Q: What does r2SCAN+rVV10 give for the etch step (*Si)GeCl3 + *Ge-Cl → *Si + *Ge + GeCl4(g) (GeCl4 leaving, with a neighbour's Cl; once the site has reacted with 2 Cl2) on (100)-oriented Si$_{0.5}$Ge$_{0.5}$ with a 2×1 surface whose dimer atoms each carry one Cl (at the Ge that starts bonded to Cl at 2.18, Cl at 2.18, Cl at 2.19, Cl at 2.78 and Si at 2.53 Å, whose 2.53 Å bond breaks, 1.22 nm² cell) (remark: this method missed its lab check on desorption; includes the strain of a crowded layer; may include the relief of strain in an etched pit; one random arrangement of the alloy)?
A: The reaction energy (products separated) is -0.51 eV and the E$_{des}$ of the gaseous product is 0.26 eV.